At the PBEsol ΔSCF on r²SCAN+rVV10 geometries level, a C atom (in C6H14O3V; bonded to 3 H and C; one of 4 alike) of the adsorbed product of the step O-H* + VO(OiPr)3 → O-VO(OiPr)2* + iPrOH on hydroxyl-covered monoclinic HfO2(-111) with OH densities of 2.3 nm⁻² (terminal) and 2.3 nm⁻² (bridging) (coverage 0.76 per nm²) (remark: not checked against measurements; the product may have lower forms) shows a core-level C 1s binding-energy shift (relative to C bonded to 3 H and C in gaseous VO(OiPr)3) of -0.72 eV.
According to HSE06 ΔSCF on r²SCAN+rVV10 geometries, a C atom (in a molecule with no bond to the surface; bonded to 3 H and C) of intact adsorbed BuPO3H2 on hydroxylated α-Al2O3(0001) slab carrying 15.3 bridging OH groups per square nanometer of surface (coverage 0.73 per nm²) (remark: not checked against measurements) has a core-level C 1s binding-energy shift (relative to C bonded to 3 H and C in gaseous BuPO3H2) of -0.80 eV.
At the r²SCAN ΔSCF on r²SCAN+rVV10 geometries level, a C atom (in C9H21HfO3; bonded to H, O and 2 C; one of 3 alike) of the adsorbed product of the step O-H* + Hf(OiPr)4 → O-Hf(OiPr)3* + iPrOH on α-cristobalite SiO2(101) slab with single (Q3) silanols at a coverage of 4.9 nm⁻² (coverage 0.61 per nm²) (remark: not checked against measurements; the product may have lower forms) shows a core-level C 1s binding-energy shift (relative to C bonded to H, O and 2 C in gaseous Hf(OiPr)4) of 0.09 eV.
According to r²SCAN ΔSCF on HSE06 geometries, a C atom (bonded to 1 H at 1.11 Å and 3 Si at 1.84 to 1.88 Å; bonded to the added H; 1.1 Å into the 4H-SiC from the interface at the C face (000-1) of 4H-SiC) at interstitial H (charge -1; 2.1 Å into the 4H-SiC from the interface at the C face (000-1) of 4H-SiC) in a stack of nitrided SiO2 on the 4H-SiC{0001} faces (remark: atoms' shifts narrowly missed their lab check; one small model of the interface) has a C 1s binding energy minus its average over interior sites of the 4H-SiC without the defect of -0.50 eV.
At the r²SCAN ΔSCF on r²SCAN+rVV10 geometries level, a C atom (in C2H6N; bonded to 3 H and N; one of 2 alike) of reacted Hf(NMe2)4 (split into C6H18HfN3 (on Mo and O) and C2H6N (on Mo)) on Mo(110), with half a layer of O in threefold hollows (2×1) (coverage 0.89 per nm²) (remark: not checked against measurements; other products may be lower) shows a core-level C 1s binding-energy shift (relative to C bonded to 3 H and N in gaseous Hf(NMe2)4, a mean over 8 such atoms, after adding the adsorbate-free surface's work function) of -0.61 eV, an initial-state part of the C 1s shift (relative to C bonded to 3 H and N in gaseous Hf(NMe2)4, a mean over 8 such atoms, after adding the adsorbate-free surface's work function) of 1.58 eV and a final-state (screening) part of the C 1s shift (relative to C bonded to 3 H and N in gaseous Hf(NMe2)4, a mean over 8 such atoms, after adding the adsorbate-free surface's work function) of -2.19 eV.
According to PBEsol ΔSCF on r²SCAN+rVV10 geometries, a C atom (bonded to H and 2 C, and to 3 Ru of the surface) of intact adsorbed HfCp2Me2 on clean Ru(0001) surface (coverage 0.99 per nm²) (remark: not checked against measurements; partly dissociated, with a bond stretched by over 18%) has a core-level C 1s binding-energy shift (relative to C bonded to H, 2 C and Hf in gaseous HfCp2Me2, after adding the adsorbate-free surface's work function) of -0.05 eV.
According to PBEsol ΔSCF on r²SCAN+rVV10 geometries, a C atom (bonded to 3 H and S) of intact adsorbed MeSH on bare monoclinic ZrO2(-111) (coverage 0.75 per nm²) (remark: not checked against measurements; at best metastable, as a reacted form is lower) has a core-level C 1s binding-energy shift (relative to C bonded to 3 H and S in gaseous MeSH) of -0.80 eV.